compound  symmetry  system  theory  remark  highest-frequency Γ mode without LO–TO splitting [cm-1]
CdZn2Se3  P3m1  at 4.5 GPa  Stillinger-Weber (force field)  without LO-TO splitting  346
MnNi5  Cmmm  on the lattice of TaNi5  r²SCAN  without LO-TO splitting  260
In4B2As3Sb3  P3m1  -  r²SCAN  doubtful: differences from other cells or methods may come from unequal k-meshes, smearings or other settings; without LO-TO splitting  599
Mo2P3  P-6m2  biaxially strained by +1.5% in the (0001) plane  PET-MAD-S 1.6 (machine-learned potential)  without LO-TO splitting  546
GaAl3P2Bi2  R3m  -1.5% biaxial strain in the (0001) plane  PBEsol  without LO-TO splitting  416
Sc2CH2  P-3m1  +1% equibiaxial strain in (0001), other strain components zero  HSE06  without LO-TO splitting  1161
CuNb2Sb3  P-4m2  uniaxial [001] strain of -1.5%  HSE06  without LO-TO splitting  240
Be2Se3TeZn2  Pm  -  r²SCAN  without LO-TO splitting  494